SnAlTe3 (space group P-31m, #162), +1% isotropic strain within the (0001) plane by RS-DDH -> calculated band gap 0.78 eV